Within LAK, Ir substituting for Mg in MgSiO3 post-perovskite (space group Cmcm) (1 in 6) is found to have a net spin moment of the cell of 1 μB and a largest spin moment on one atom of 0.769 μB.

Within DFT (LDA), a Ta_V center in MgO₃V (space group Cmcm, #63) (1 out of 6) is found to have a net spin moment of the cell of 3.999 μB and a largest spin moment on one atom of 0.948 μB.

The (10-11) surface of La3Y2 (space group R-3m) (9.3 Å film) was studied in hybrid DFT (HSE06) (remark: doubtful: it includes the strain energy of another functional's geometry), where its surface energy equals 0.96 J/m².

An Au_Co center in CoCuNiSi (space group F4̄3m, #216) (1 out of 8) was studied in PET-OMat-S (machine-learned potential), where its substitution energy equals 1.34 eV.